Computed values

With r2SCAN on HSE06 geometries, we obtain for the F-Au pair (F_i–Au_Si) in Si (silicon) (charge 0, spin 1, about Cs symmetry, nucleus: Si with 4 Si at 2.34 to 2.36 Å, 3.74 Å from the atom with the most spin) (remark: the ground state is unsure) a net spin within the atom's Voronoi cell of 0.044 electrons.